{"compound": "Bi1 Cd1 Sb1", "space_group": "P1", "system": "(10-2) slab", "method": "r2SCAN+rVV10", "surface energy [J/m²]": 0.46}
{"compound": "Ag1 Ge1 Pr1", "space_group": "P63mc", "method": "r2SCAN meta-GGA", "density [g/cm³]": 7.66, "energy above competing phases [meV/atom]": -45, "states at Fermi level [per eV per atom]": 0.12}
{"compound": "Al1 Hf1 Zn1", "space_group": "Cmmm", "method": "r2SCAN meta-GGA", "spin polarisation of the current, negative for the minority spin [%]": 0.00, "lowest plasma frequency of any direction [eV]": 3.29, "highest plasma frequency of any direction [eV]": 5.01, "resistivity times mean free path [10⁻¹⁶ Ω m²]": 16.7, "resistivity times mean free path, along the best axis [10⁻¹⁶ Ω m²]": 11.0, "resistivity times mean free path, along the worst axis [10⁻¹⁶ Ω m²]": 25.3}
{"compound": "As32 F1 In32", "space_group": "P-43m", "system": "NM calculation", "method": "r2SCAN meta-GGA", "volume [Å³ per atom]": 22.9}
{"compound": "dinickel nitride", "space_group": "P4/mmm", "method": "r2SCAN meta-GGA", "bulk modulus [GPa]": 248}
{"compound": "Al31 Ga1 Ge16 Te16", "space_group": "P2", "method": "HSEsol", "net magnetic moment [μB per atom]": 0.00}
{"compound": "Ga1 Gd1", "space_group": "Cmcm", "method": "r2SCAN meta-GGA", "energy of the cheapest swap of two unlike atoms [eV]": 2.81}
{"compound": "Ba3 Cl1 F1 In2 O5", "space_group": "I4mm", "method": "the study of doping limits (r2SCAN, against HSE06's band edges)", "p-type doping limit above the valence-band top [eV]": 0.67, "n-type doping limit below the conduction-band bottom [eV]": 0.28}